DFT results

LAK on r2SCAN geometries run on a-InGaZnO4 (low density, 5.24 g/cc), Ga atom (bonded to 4 O; 3.35 Å from the defect) at interstitial H (charge -1; as H on metal; nearest metals Zn at 1.7 Å, Zn at 1.8 Å, Ga at 3.3 Å, In at 3.5 Å and In at 3.6 Å) (remark: such values missed their lab check; a learned potential made the glass; usually not the lowest form at this charge; includes a lasting rearrangement of the glass; the sign means little, as η is near 1) finished: gallium-71 quadrupolar coupling C_Q = 14.6 MHz